Computed values

## ZnInSbTe (space group R3m)
r2SCAN's bands fitted to HSE06's (with spin-orbit coupling) results
HSE06+SOC band gap of the bands used: 0.89 eV